Computed values

Task: estimate the PBEsol result for Ta4CN3 in P-3m1.
Answer: calculated VBM–CBM gap 0.00 eV

Task: estimate the MACE-MPA-0 (machine-learned potential) result for NbVC2 in P4/mmm (remark: without LO-TO splitting).
Answer: highest phonon wavenumber at q = 0 (without LO–TO splitting) 568 1/cm